tetragonal niobium arsenide (I41md), isolated 1.73 nm thick (100) slab, 10 atomic layers; PBEsol on rescaled r2SCAN geometries (remark: not checked against measurements); energy ΔE above the bulk crystalline phase (T = 0 K): 0.318 eV/atom; excess energy per unit nominal surface area at 0 K: 2.53 J/m2
amorphous La2Si2O7, reaction La-O + H2 → La-H + H-O of one molecule with one La-O bond, at one 2.53 Å bond picked as typical, with the attacked La bonded to 8 O, and the leaving O to 4 La at angles of 93°, 103° and 111° to the bond; r2SCAN on r2SCAN+rVV10 geometries (remark: barely checked against measurements; a learned potential made the glass; other bonds change too; probably about 0.2 eV too low, to judge by coupled cluster on molecules; the search is unsure in glasses with a metal; counted from a lower form of the glass); energy of the activated complex relative to the free gas and the bare glass: 2.20 eV
monoclinic ZrO2 (P21/c), Os on Zr's site, charge +2, spin 1, about C1 symmetry, nucleus: O with 1 Os at 1.93 Å and 2 Zr at 2.19 to 2.21 Å, 1.93 Å from the atom with the most spin; HSE; net p-electron spin within the atom's projector augmented-wave sphere: 0.131 electrons
Sr,Ta-codoped polar orthorhombic Hf0.5Zr0.5O2 (Pca2₁) with 3.12% Sr and 6.25% Ta on the cation sites, stress-free, one quasi-random Zr15Hf14Ta2SrO64 cell; LDA (remark: not checked against measurements); ε∞ (mean): 5.36
Ru36Al24C40 in the amorphous state, melt-quenched; r2SCAN on PBEsol geometries (remark: some light atoms bonded to each other; not fully relaxed; a learned potential made the glass); N(EF): 0.31 states/(eV atom)
α-germanium, substitutional cobalt atom (CoGe), at the measured lattice, charge 0, spin 1/2, about C3v symmetry, nucleus: Ge with 4 Ge at 2.44 to 2.45 Å, 6.17 Å from the atom with the most spin, mean of 3 alike; DD-PBE0 on HSE06 geometries (remark: may be spin-contaminated); Voronoi spin population of the atom: 0.012 electrons
amorphous indium gallium oxide with an atomic In:Ga ratio of 1:5, O atom (bonded to 3 Ga; 3.77 Å from the defect) at an O vacancy holding one H (charge +1; as H on metal; the missing O was bonded to 3 Ga; nearest metals Ga at 1.9 Å, Ga at 2.2 Å, Ga at 2.5 Å, Ga at 3.4 Å and Ga at 3.4 Å); LAK on r2SCAN geometries (remark: such values missed their lab check; a learned potential made the glass; includes a lasting rearrangement of the glass); NQCC C_Q for ¹⁷O: 4.98 MHz
In-Ga-Zn oxide (amorphous, 10:1:1 metal atomic ratio), O atom (bonded to 3 In and 1 Ga; 2.46 Å from the defect) at an O vacancy holding two H (charge +2; as one H on metal and a hydroxyl; the missing O was bonded to 2 In and 1 Ga; nearest metals Ga at 1.8 Å, In at 2.0 Å, In at 2.3 Å, In at 3.2 Å and In at 3.5 Å); r²SCAN (remark: such values missed their lab check; a learned potential made the glass); NQCC C_Q for ¹⁷O: -4.01 MHz; ηQ: 0.50
amorphous In-Zn oxide (In:Zn = 1:3), In atom (bonded to 5 O; 2.71 Å from the defect) at interstitial H (charge +1; as a hydroxyl; nearest metals Zn at 2.3 Å, In at 2.5 Å, In at 2.5 Å, In at 2.7 Å and In at 2.8 Å); HSE06 on r2SCAN geometries (remark: such values missed their lab check, which had only other elements; a learned potential made the glass); ¹¹⁵In quadrupole coupling C_Q (eQV_zz/h): -201 MHz
clean (100) surface of silicon with p(2×2) ordering of buckled dimers, C atom (bonded to N and 3 C) of intact adsorbed Ta(NtBu)(NEt2)3, coverage 0.42 per nm²; r2SCAN+rVV10 (remark: at best metastable, as a reacted form is lower); C-N bond distance: 1.45 angstrom; shortest C-C bond distance: 1.53 angstrom; longest C–C bond: 1.54 angstrom; Δz above the uppermost heavy atom of the adsorbate-free surface: 3.5 angstrom
Mg at the Σ9 (221)[1-10] symmetric tilt boundary in face-centred cubic Rh, 1.15 solute atoms per nm²; RPBE (remark: the same calculation in r2SCAN missed its lab check); E_seg at the most stable site (reference: most stable site in bulk Rh, negative = bound): -0.16 eV
β-Si3N4(0001) with 6.0 NH2 and 6.0 NH per nm², band of the bend of CH bonded to two C and Hf (mixed with the C-C stretch of CH bonded to two C and Hf; the 2nd highest in wavenumber of 5 such; 3 modes per cell) at the reacting site after the step N-H* + Hf(MeCp)2Me(OMe) → N-Hf(MeCp)2(OMe)* + CH4, 1.5 nm² cell; r2SCAN+rVV10 (remark: such values missed their lab check in r2SCAN+rVV10; the product may have lower forms); harmonic vibrational frequency (intensity-weighted average): 1260 cm⁻¹; ω_harm (D in place of H): 1044 cm⁻¹
threefold-coordinated Ga with a dangling bond, bonded to two Sb and one O, near the interface of Al2O3 on the Ga-terminated GaSb(001) surface, 0.2 Å into the GaSb from interface 1, the upper cation-terminated (001) face of GaSb against Al2O3, total charge +1, reaction: Ga-H + H on an anion → bare Ga + H2; HISS + transition-state theory with a kT/h prefactor (remark: one path at one site in one model; the reactants have a lower arrangement; not checked against measurements); common logarithm of the forward rate coefficient in s⁻¹, with zero-point correction, at 125 °C: 8.6; common logarithm of the forward rate coefficient in s⁻¹, with zero-point correction, at 400 °C: 10.6
diffusion of the O vacancy along the (101) twin boundary in monoclinic HfO2, charge 0; GGA-PBEsol (remark: the same calculation in r2SCAN missed its lab check; not relaxed in its magnetic state); segregation energy referenced to the identical defect in bulk HfO2 (negative values favor segregation): -0.75 eV
atomic H adsorbed on Ru/Si-terminated CsCl-type RuSi(110) precovered with 9.3 SiCl per nm², 0.97 nm² cell; rev-vdW-DF2 (remark: the surface itself rearranges; an adsorbed state may be short-lived; the layer has a lower arrangement that the search missed); Bader charge on the adsorbate (net): -0.15 e; adsorption-induced work function shift Δφ: 0.30 eV; highest harmonic vibrational frequency of the adsorbate: 1837 cm⁻¹
fluorite calcium fluoride, boron on the calcium site (BCa); DD-RSH-CAM (remark: a charge may not be stable; the host's gap may be too wide; this method missed its lab check); (-2/-3) triple acceptor level above the valence band: 12.26 eV; (-2/-3) triple acceptor level below the conduction band: 1.08 eV
B1-phase GaN with Zn occupying 25% and Mo occupying 8.33% of cation sites, stress-free, one quasi-random Ga32Zn12Mo4N48 cell; r2SCAN+rVV10 (remark: not checked against measurements); unit-cell parameter a: 4.269 angstrom
Pca2₁ ZrO2 with an uncompensated oxygen-vacancy concentration of 1.56% of the O sublattice, (001) film at -2% biaxial strain, Zr32O63 cell; LDA (remark: not checked against measurements); calculated energy gap (counting any defect levels): 1.4 eV
2H-WS2 (P63/mmc) with Ti on 4.17% of the W sites (7.7×10²⁰ cm⁻³), bulk layered crystal, periodic array of neutral dopants, at the undoped r2SCAN+rVV10 lattice, no spin-orbit coupling; LAK on r2SCAN+rVV10 geometries (remark: not checked against measurements; its carriers just fill a band of the ordered array, and might be free in a random alloy); dopant-induced energy shift of the lowest-lying state split from the valence-band edge: -0.743 eV; spectral weight carried by the lowest component of the split valence band maximum: 10 %; energy of the second-lowest VBM-derived level in the doped crystal relative to the undoped VBM: 0.171 eV; spectral weight carried by the second-lowest component of the split valence band maximum: 89 %
tetragonal (P42/nmc) HfO2 with Na on 6.25% of the cation sites and compensating vacancies on 4.69% of the O sites, stress-free, one quasi-random Hf30Na2O61 cell; GGA-PBEsol (remark: not checked against measurements; the tetragonal cell is distorted, and is tetragonal only on average); ε∞ (mean): 4.94
alpha-alumina (R-3c), gallium on the aluminum site neighboring zinc on the aluminum site (GaAl–ZnAl), charge 0, spin 1/2, about C1 symmetry, nucleus: O with 2 Al at 1.81 to 1.89 Å, 1 Zn at 1.91 Å and 1 Ga at 2.01 Å, 4.1 Å from the atom with the most spin; PBEsol on HSE06 geometries (remark: HSE06, which gave the structure, may spread the hole too far); a_iso(¹⁷O): -10.3 MHz; anisotropic ¹⁷O hyperfine coupling constant b (A∥ = a + 2b): -15.3 MHz; oxygen-17 quadrupole coupling constant (QCC): 2.68 MHz; Voronoi spin population of the atom: 0.093 electrons
hexagonal hafnium diboride (P6/mmm), Mn dissolved, rich limits set by the pure elements or spontaneous vacancies, ignoring other compounds; RPBE on r2SCAN geometries (remark: the same calculation in r2SCAN missed its lab check; may not be converged with the cell's size; this route is in doubt); activation energy for Hf-vacancy-mediated diffusion at equilibrium under Hf-rich conditions, referenced to the most stable site: 9.49 eV; equilibrium Ea for Hf-vacancy-assisted diffusion from the ground-state site, B-rich: 6.55 eV
InGaZnO4 (amorphous, quench rate = 3 K/ps), O atom (bonded to 1 Ga and 2 Zn; 2.83 Å from the defect) at an O vacancy holding one H (charge -1; as H on metal; the missing O was bonded to 2 Ga and 2 Zn; nearest metals Ga at 1.6 Å, Zn at 1.7 Å, Zn at 2.0 Å, Ga at 2.5 Å and Zn at 3.4 Å); r²SCAN (remark: such values missed their lab check; a learned potential made the glass; it may ionize in a larger cell; metals trap two of the electrons, and in HSE06 such forms are almost never as stable as charge +1); NQCC C_Q for ¹⁷O: 4.44 MHz; ηQ: 0.17
amorphous gallium zinc oxide with an atomic Ga:Zn ratio of 2:1, O atom (bonded to 2 Ga and 1 Zn; 3.63 Å from the defect) at interstitial H (charge -1; as a hydroxyl; nearest metals Ga at 2.4 Å, Zn at 2.4 Å, Zn at 2.5 Å, Ga at 3.0 Å and Ga at 3.4 Å); LAK on r2SCAN geometries (remark: such values missed their lab check; a learned potential made the glass; metals trap two of the electrons; includes a lasting rearrangement of the glass); NQCC C_Q for ¹⁷O: 4.94 MHz
pristine (101) facet of anatase TiO2, C atom (bonded to H and 2 C, and to Ti of the surface) of intact adsorbed pyrrole, coverage 0.86 per nm²; r2SCAN ΔSCF on r2SCAN+rVV10 geometries; C 1s core ionization energy (relative to the vacuum level of the surface with no adsorbate, calibrated using one experimental peak): 289.53 eV
diffusion of the pair of substitutional Mg and a vacancy on Al sites along the Σ3 (112)[1-10] symmetric tilt grain boundary in L12 Al3Sc; GGA-PBEsol (remark: not checked against measurements); energy barrier to migration along [1-10]: 1.30 eV; energy barrier to migration along [11-1]: 1.28 eV; excess migration barrier over bulk for the easiest direction: 0.27 eV; migration barrier in the easiest direction minus the bulk's, plus the segregation energy: -0.27 eV
reaction 1/3 [CuCl]3(g) + 1/2 H2(g) → Cu(s) + HCl(g); rev-vdW-DF2 (remark: this method missed its lab check, putting depositions too far uphill); electronic energy of reaction: -0.24 eV; free energy change of the reaction at 200 °C, 1 bar of each gas: -0.30 eV; free energy change of the reaction at 300 °C, 1 bar of each gas: -0.31 eV; free energy change of the reaction at 400 °C, 1 bar of each gas: -0.33 eV
an extra Ni atom in amorphous Ta3N5, mean over cells' lowest sites; r2SCAN+rVV10 on r2SCAN geometries (remark: not checked against measurements; a learned potential made the glass; charge or spin leaves the guest in some cells; an electronic state is unsure); (+1/0) donor level above the valence band: 1.22 eV
the aqueous cleavage of the Si-Cl bond of Si(SiH3)3-Cl (a cluster model of silicon after a halogen's etch) by HF2⁻, 1 further explicit water, etchant at 1 mol/L, associative path; ωB97M-V/SMD//B3LYP-D4 (remark: this method missed its lab check; no saddle was found, so a constrained structure stands in for it; with so few waters the separated reactants lie too high, so the etchant seems too reactive); Eel(TS2, Si–Cl cleavage) − Eel(separated reactants): -78.0 kJ mol⁻¹
(100) surface of Si0.5Ge0.5 with each dimer capped by OH at silicon and H at germanium, the groups alternating sides along the row, O atom (in O3Ru; bonded to Ru) of reacted RuO4 (split into O2Ru (on Ge and Si), O (on Si) and O (on Ge and Si)), coverage 0.82 per nm²; r2SCAN+rVV10 (remark: one random arrangement of the alloy; other products may be lower); O-Ru bond distance: 1.65 angstrom; Δz above the uppermost heavy atom of the adsorbate-free surface: 1.2 angstrom
the reaction TiI4(g) + 6 SiH4(g) → TiSi2(s) + 4 SiH3I(g) + 6 H2(g); r2SCAN+rVV10//rev-vdW-DF2 (remark: this method missed its lab check, putting depositions too far uphill); electronic energy of reaction: -0.04 eV; free energy change of the reaction at 200 °C, 1 bar of each gas: -1.77 eV; free energy change of the reaction at 300 °C, 1 bar of each gas: -2.10 eV; free energy change of the reaction at 400 °C, 1 bar of each gas: -2.44 eV
In-Ga-Zn oxide (amorphous, 4:1:1 metal atomic ratio), Zn atom (bonded to 4 O; 2.54 Å from the defect) at interstitial H (charge -1; as a hydroxyl; nearest metals In at 2.5 Å, In at 2.5 Å, Zn at 2.5 Å, In at 2.8 Å and In at 3.0 Å); LAK on r2SCAN geometries (remark: such values missed their lab check; a learned potential made the glass; metals trap two of the electrons, and in HSE06 such forms are almost never as stable as charge +1; includes a lasting rearrangement of the glass); zinc-67 quadrupolar coupling C_Q: -22.1 MHz